Calculated properties

| Compound | Symmetry | Theory | Remark | E_f [eV/atom] |
|---|---|---|---|---|
| platinum palladium tin silicide PtPdSnSi | Pmc2_1 | DFT-PBE | doubtful: it includes the strain energy of another functional's geometry | -0.49 |